When a freestanding (101)-oriented tetragonal ZrO2 (P42/nmc) thin film with a thickness of 6 cation layers (indexed on a 3.6 × 3.6 × 5.2 Å cell, with 2 H2O taken up on each face, doped with 1 Ti for Zr per 45 Å² cell, dopants in the second cation layer) is calculated with r2SCAN on r2SCAN+rVV10 geometries (remark: the same calculation in r2SCAN+rVV10 missed its lab check), the Ti segregation energy relative to the film centre (negative if favourable) is -0.076 eV per Ti.

We ran one-shot HSE06 on r2SCAN+rVV10 orbitals and geometries on a freestanding (101)-oriented tetragonal HfO2 (P42/nmc) thin film with a thickness of 6 cation layers (indexed on a 3.6 × 3.6 × 5.2 Å cell, with 2 H2O taken up on each face, doped with 1 Ti for Hf per 45 Å² cell, dopants in the outermost cation layer at the face with the lower vacuum level before doping) (remark: the same calculation in r2SCAN+rVV10 missed its lab check; includes the doped film's leaving its phase) and found that its Ti segregation energy relative to the film centre (negative if favourable) is -0.684 eV per Ti.